Simulation summary

[DFT-PBEsol] C5 Hf1 Si4 in I-4, on the lattice of GeSi4C5: calculated band gap = 1.69 eV
[AM05] Hf1 O8 Ti2 Zr1 in Cmm2, +1% uniaxial strain along [100]: calculated smallest direct gap = 2.436 eV
[GFN1-xTB (tight binding)] Mo1 S3 Se5 W3 in P3m1, -3% uniaxial strain along [11-20], other dimensions held: energy relative to the unstrained cell = 9.973 meV/atom, uniaxial stress, positive in tension = -6.102 GPa
[DFT-PBE] ordered Si0.5Ge0.5O2 in I-4m2: elastic constant C33 = 296.8 GPa, elastic constant C44 = 117.3 GPa, Poisson's ratio (Hill average) = 0.268, longitudinal speed of sound in a polycrystal = 8.686 km/s, transverse speed of sound in a polycrystal = 4.890 km/s, elastic Debye temperature = 753.9 K